DFT results

1. Hf2Sn (I4/mmm, tetragonal): DFT (PBEsol) C33 189.4 GPa, C44 93.24 GPa, Poisson's ratio (Hill) 0.323
2. ScSF (P4/nmm, tetragonal): r2SCAN meta-GGA C33 207.2 GPa, C44 59.13 GPa, Poisson's ratio (Hill) 0.284, longitudinal sound speed in the polycrystalline material 7.428 km s⁻¹, transverse elastic wave velocity in the polycrystal 4.079 km s⁻¹, Debye temperature (elastic) 565.2 K
3. Ba3ScPt4 (P4/mmm, tetragonal): r2SCAN meta-GGA C33 125.2 GPa, C44 13.00 GPa, Poisson's ratio (Hill) 0.354, longitudinal sound speed in the polycrystalline material 2.997 km s⁻¹, transverse elastic wave velocity in the polycrystal 1.424 km s⁻¹, Debye temperature (elastic) 163.3 K
4. SiSb4Se7 (P-3m1, trigonal), in the SiBi4Se7 lattice: r2SCAN+rVV10 C33 18.85 GPa, C44 12.35 GPa, Poisson's ratio (Hill) 0.183
5. Sr2PtNi3 (R-3m, rhombohedral): r2SCAN meta-GGA C33 154.0 GPa, C44 37.76 GPa, Poisson's ratio (Hill) 0.327, longitudinal sound speed in the polycrystalline material 4.118 km s⁻¹, transverse elastic wave velocity in the polycrystal 2.089 km s⁻¹, Debye temperature (elastic) 268.8 K
6. La2RhIn4Si2 (I4/mmm, tetragonal): DFT (PBEsol) C33 163.2 GPa, C44 40.70 GPa, Poisson's ratio (Hill) 0.263, longitudinal sound speed in the polycrystalline material 4.406 km s⁻¹, transverse elastic wave velocity in the polycrystal 2.499 km s⁻¹, Debye temperature (elastic) 290.2 K
7. BaRu2SiP (I4mm, tetragonal): DFT (PBEsol) C33 75.29 GPa, C44 56.09 GPa, Poisson's ratio (Hill) 0.212, longitudinal sound speed in the polycrystalline material 4.825 km s⁻¹, transverse elastic wave velocity in the polycrystal 2.918 km s⁻¹, Debye temperature (elastic) 358.1 K
8. Li2ThBi2 (P-3m1, trigonal): HSE06 hybrid DFT C33 65.71 GPa, C44 21.50 GPa, Poisson's ratio (Hill) 0.243, longitudinal sound speed in the polycrystalline material 3.050 km s⁻¹, transverse elastic wave velocity in the polycrystal 1.776 km s⁻¹, Debye temperature (elastic) 192.7 K
9. Y3Ru2Au (P4/mmm, tetragonal): SG4 C33 155.1 GPa, C44 43.19 GPa, Poisson's ratio (Hill) 0.324, longitudinal sound speed in the polycrystalline material 4.331 km s⁻¹, transverse elastic wave velocity in the polycrystal 2.212 km s⁻¹, Debye temperature (elastic) 271.7 K
10. La2Ir4GaSi3 (P-4m2, tetragonal): DFT (PBEsol) C33 262.1 GPa, C44 73.17 GPa, Poisson's ratio (Hill) 0.346, longitudinal sound speed in the polycrystalline material 4.732 km s⁻¹, transverse elastic wave velocity in the polycrystal 2.295 km s⁻¹, Debye temperature (elastic) 295.7 K
11. Ca3PBrCl2 (P4/mmm, tetragonal): HSE06 hybrid DFT C33 98.51 GPa, C44 21.87 GPa, Poisson's ratio (Hill) 0.225, longitudinal sound speed in the polycrystalline material 5.442 km s⁻¹, transverse elastic wave velocity in the polycrystal 3.243 km s⁻¹, Debye temperature (elastic) 354.7 K
12. RbLiHgSe2 (I-4m2, tetragonal): DFT (PBEsol) C33 37.08 GPa, C44 9.03 GPa, Poisson's ratio (Hill) 0.280, longitudinal sound speed in the polycrystalline material 2.705 km s⁻¹, transverse elastic wave velocity in the polycrystal 1.496 km s⁻¹, Debye temperature (elastic) 167.2 K
13. ZrSi2 (P6422), on the lattice of TaSi2: DFT (PBEsol) C33 569.9 GPa, C44 87.22 GPa, Poisson's ratio (Hill) 0.269, longitudinal sound speed in the polycrystalline material 8.336 km s⁻¹, transverse elastic wave velocity in the polycrystal 4.685 km s⁻¹, Debye temperature (elastic) 638.4 K; vs observed: unstrained ZrSi2 (Cmcm): Poisson's ratio 0.22, Debye temperature 678 K
14. HfTe2 (P6_3mc, hexagonal): rev-vdW-DF2 C33 35.06 GPa, C44 9.60 GPa, Poisson's ratio (Hill) 0.235
15. La2GeBr2 (P-3m1), on the lattice of La2SiBr2: vdW-DF-C09 C33 33.73 GPa, C44 16.75 GPa, Poisson's ratio (Hill) 0.278
16. Ca2TeCl2 (P-3m1, trigonal): r2SCAN+D3(BJ) C33 44.46 GPa, C44 33.18 GPa, Poisson's ratio (Hill) 0.306, longitudinal sound speed in the polycrystalline material 4.449 km s⁻¹, transverse elastic wave velocity in the polycrystal 2.350 km s⁻¹, Debye temperature (elastic) 258.7 K
17. ZrHfSnTe6 (P3m1, trigonal): rev-vdW-DF2 C33 31.57 GPa, C44 8.67 GPa, Poisson's ratio (Hill) 0.286
18. La2Y2In2O (I4/mmm, tetragonal): HSE06 hybrid DFT C33 103.5 GPa, C44 30.43 GPa, Poisson's ratio (Hill) 0.233, longitudinal sound speed in the polycrystalline material 4.365 km s⁻¹, transverse elastic wave velocity in the polycrystal 2.574 km s⁻¹, Debye temperature (elastic) 281.4 K
19. La2AsBi (P4/mmm): DFT (PBEsol) C33 149.9 GPa, C44 21.37 GPa, Poisson's ratio (Hill) 0.261, longitudinal sound speed in the polycrystalline material 3.823 km s⁻¹, transverse elastic wave velocity in the polycrystal 2.173 km s⁻¹, Debye temperature (elastic) 226.7 K
20. 4H-SiC: r2SCAN meta-GGA C33 578.2 GPa, C44 173.0 GPa, Poisson's ratio (Hill) 0.155, Vickers hardness H_V from an empirical formula 30.76 GPa, longitudinal sound speed in the polycrystalline material 12.44 km s⁻¹, transverse elastic wave velocity in the polycrystal 7.947 km s⁻¹; vs observed: C33 553 GPa (4H, 300 K), C44 163 GPa (4H, 300 K), Poisson's ratio 0.14 (4H, single crystal, 298 K), Knoop hardness 23.9 GPa (4-layer polytype, ceramic, 300 g load, mixed 4H/6H, powder with 0.98 wt% O, 3.12 g/cm3), longitudinal speed of sound 13.5 km/s (4H); SiC (phase not stated): transverse speed of sound 7.43 km/s (ultrasonic)
21. SrLi2Au2Al2 (R-3m, rhombohedral), in the SrMg2Au2Al2 lattice: DFT (PBEsol) C33 25.22 GPa, C44 5.39 GPa, Poisson's ratio (Hill) 0.353, longitudinal sound speed in the polycrystalline material 2.780 km s⁻¹, transverse elastic wave velocity in the polycrystal 1.323 km s⁻¹, Debye temperature (elastic) 158.1 K
22. Hf2PtSe6 (R-3, rhombohedral): r2SCAN+D3(BJ) C33 33.71 GPa, C44 9.41 GPa, Poisson's ratio (Hill) 0.271
23. Ir7Pd2 (P-62m, hexagonal): DFT (PBEsol) C33 614.7 GPa, C44 76.19 GPa, Poisson's ratio (Hill) 0.379, longitudinal sound speed in the polycrystalline material 4.699 km s⁻¹, transverse elastic wave velocity in the polycrystal 2.074 km s⁻¹, Debye temperature (elastic) 287.3 K
24. CsInCdCl6 (P312), on the lattice of CsGaCdCl6: r2SCAN meta-GGA C33 26.36 GPa, C44 8.25 GPa, Poisson's ratio (Hill) 0.374, longitudinal sound speed in the polycrystalline material 3.145 km s⁻¹, transverse elastic wave velocity in the polycrystal 1.411 km s⁻¹, Debye temperature (elastic) 149.1 K